| crystal | space group | case | functional | computed energy band gap [eV] |
|---|---|---|---|---|
| trigonal BiAuS₂ | P3m1 | on the lattice of AuInS2 | HSE06 | 0.0 |
| tetragonal PbCu₂NP | P4/mmm | - | PBEsol | 0.0 |